Simulation summary

[DFT-r2SCAN] SmCo9Si4 (No. 140): colour CIELAB (L*) = 78, colour CIELAB (a*) = 2, colour CIELAB (b*) = 3, colour CIELAB (C*) = 4
[DFT-r2SCAN] Sc4GeBiSe2 (No. 10): interband ε2 (0.5 eV) = 2.1, interband ε2 (0.75 eV) = 4.6, interband ε2 (1 eV) = 8.1, interband ε2 (1.25 eV) = 11, interband ε2 (1.5 eV) = 13, interband ε2 (2 eV) = 14